Calculated properties

a-SiO<sub>2</sub> (4.1 OH/nm²), reaction O-H* + Ru(acac)3 → O-Ru(acac)2* + Hacac (Ru(acac)3 = tris(acetylacetonato)ruthenium) at a full inhibitor layer of bis(dimethylamino)dimethylsilane (bound by SiMe2(NMe2)2 + H* → SiC4H12N* + C2H7N; 2.1 per nm²), 1.45 nm² surface unit cell
functional: rev-vdW-DF2//r2SCAN+rVV10
remark: not checked against measurements; crowded by its periodic images; one patch of a glass that a learned potential made; the slab has a lower form
ΔE‡ (from the adsorbed state): 3.39 eV

Si(100)-(2×1):F with one F on each dimer atom, etch step (*Ge)2SiF2 + HF(g) → (*Ge)SiF3 + *GeH (HF breaking the Si-Ge back bond; once the site has reacted with 1 F2; Ge in place of three of the site's Si neighbours), surface unit cell of 1.18 nm²
functional: r2SCAN+rVV10
remark: this method missed its lab check on barriers
ΔE‡ relative to the adsorbed state: 1.21 eV
transition state energy with respect to the separated reactants: 0.85 eV
reverse reaction barrier: 1.98 eV
overall energy barrier (largest energy rise from any state to any later state): 1.21 eV